We ran r2SCAN+rVV10 on the (01-12) surface of BiScS3 (R3c) and found that its surface energy is 0.53 J/m^2.

We ran r2SCAN+rVV10 on GeN3Ti4(20-23) (P63/mmc) and found that its surface energy is 2.20 J/m^2.

We ran PBEsol on CoGa5Zr(102) (P4/mmm) (spin polarisation off) and found that its surface energy is 1.31 J/m^2.

When B2 ScZn(211) is calculated with r2SCAN, the surface energy is 1.56 J/m^2.